Calculations on an oxygen–hydrogen defect pair (O_i–H_i) in monoclinic hafnium(IV) oxide (P2_1/c, no. 14) (charge 0, spin 1/2, about C1 symmetry, nucleus: Hf with 8 O at 2.04 to 2.30 Å, 2.18 Å from the atom with the most spin) with DFT-HSE06 (remark: this charge is never the stable one; the isotropic part lacks core polarization) yield a ¹⁷⁷Hf Fermi contact hyperfine interaction of -24.2 MHz and a ¹⁷⁷Hf anisotropic hyperfine parameter b (A∥ = a + 2b) of -0.92 MHz.